{"compound": "bare, unpassivated NiSi(010) (space group No. 62, Pnma setting, b shortest)", "system": "surface Si atom (bonded to 6 Ni and Si, and to Ti of the adsorbate; 1.4 Å below the adsorbate-free surface's top heavy atom) beside reacted TiI4 (split into I2Ti (on Ni and Si), I (on Si) and I (on Ni)), coverage 0.89 per nm²", "method": "r²SCAN+rVV10", "remark": "the thin slab distorts; the surface is metastable, as it has a lower form; other products may be lower", "minimum bond distance r_min(Si–Ni) [angstrom]": 2.31, "maximum Si–Ni bond length [angstrom]": 2.42, "silicon–silicon bond length [angstrom]": 2.60, "bond length between surface Si and adsorbate Ti [angstrom]": 2.82}